## SnCN2 (space group Ima2)
GGA-PBEsol results
atomic volume: 10.5 Å³/atom

## YBi2O4Cl (space group P4/mmm), +2.25% biaxial strain in the (110) plane, other dimensions held
PBE0@PBE results
theoretical min. direct gap: 3.489 eV

## Ru5Rh (space group Pmm2), uniaxially strained by +1.5% along [100]
PET-OMAD-S (machine-learned potential) results
ΔE vs. the undeformed cell: 4.236 meV per atom
σ (uniaxial, tension positive): 6.739 GPa

## MgZnSSe (space group P3m1), uniaxially strained by +1.6% along [0001]
vdW-DF-C09 results
ΔE vs. the undeformed cell: 1.522 meV per atom
σ (uniaxial, tension positive): 1.364 GPa

## CdSnTe3 (space group R3m), uniaxially strained by +4.5% along [1-100]
GGA-PBEsol results
theoretical VBM–CBM gap: 0.00 eV

## MgSnCS (space group R3m)
PET-MAD-S 1.6 (machine-learned potential) results
bulk modulus K: 55 GPa

## Ag2GaAlO4 (space group P-6m2)
GGA-PBE results
remark: doubtful
directionally averaged hole effective mass (harmonic mean): 1.349 m₀

## Mg4Rh6Co3Pd (space group P6_3/mmc)
GGA-PBE results
formation energy per atom: 0.02 eV per atom

## InCl (space group Cmcm)
GW (G₀W₀@PBE) results
theoretical VBM–CBM gap: 2.15 eV

## Pd4Au3Ag2In3 (space group P-3m1), at 12 GPa
vdW-DF-cx results
N(E) within ~0.4 eV of EF: 0.314 states/eV per atom

## Cd3MnAs2I2 (space group P3m1), +2% uniaxial strain along [1-100]
GGA-PBEsol results
net spin moment: 0.62 μB/atom

## Lu2AgTl (space group Fm-3m), 6 GPa
PET-MAD-S 1.6 (machine-learned potential) results
lowest q = 0 optical phonon frequency ν_opt (minus sign if imaginary): 82.01 1/cm

## delta-cesium lead triiodide
GGA-PBEsol results
relative total energy (Pm-3m phase taken as zero): -54.55 meV per atom

## Hf3Cu (space group Pm-3m)
r2SCAN meta-GGA results
remark: doubtful
mean distance to the closest neighbouring atom: 3.003 Å
⟨d⟩ from the Hf site to its 12 NNs: 3.003 Å

## MgZr2N3I (space group P4/mmm)
BLYP results
atomic volume: 16.6 Å³/atom

## L12 Ag3Au
GGA-PBEsol results
formation energy per atom: -0.04 eV per atom

## SnGeC2 (space group Cm), under biaxial strain of -0.5% in the (001) plane
TASK results
theoretical min. direct gap: 2.604 eV

## Sb4Se3Te3, isolated sheet, uniaxial strain of +1.5% parallel to the shortest primitive vector
LAK results
theoretical VBM–CBM gap: 0.77 eV

## ZrTi3O8 (space group C222)
PBEsol+U results
conduction-band effective mass: 0.73 m₀

## Bi2Te2S (space group R-3m)
PBE+D3(BJ) results
remark: without LO-TO splitting
highest optical phonon frequency at Γ: 192 1/cm

## InGaS2, isolated sheet, same cell size and shape as InGaSe2
GGA-PBEsol results
mean distance to the closest neighbouring atom: 2.473 Å
vertical height h between the lowest and highest atoms: 4.750 Å
⟨d⟩ from the S site to its 3 NNs: 2.473 Å

## Pb3STe2 (space group I4/mmm), +1.6% biaxial strain in (001), no Poisson relaxation
PET-OMat-S (machine-learned potential) results
ΔE vs. the undeformed cell: 5.517 meV per atom
mean biaxial stress (tension positive): 1.591 GPa

## Ba2HfRuO6 (space group P4/mmm), +0.8% biaxial strain in the (001) plane
r2SCAN meta-GGA results
remark: not the ground state
a: 4.127 Å
c lattice constant: 8.131 Å
density: 7.797 g/cm3
mean distance to the closest neighbouring atom: 2.198 Å
smallest first-neighbour distance of barium: 2.848 Å
maximum distance from Ba to its first-shell neighbors: 2.946 Å

## zincblende boron phosphide (space group F-43m)
r2SCAN+D3(BJ)-ATM results
average ε∞: 8.737
directionally averaged long-wavelength refractive index: 2.956
ne − no: 0.000
experimental value: electronic permittivity 8.2 (zinc-blende), refractive index 3.1 (zincblende, 300 K)